Simulation summary

r2SCAN predicts that Au3 Nb1 Ni1 [#15] has an average Nb-site bond length (12 nearest neighbors) of 2.829 Å.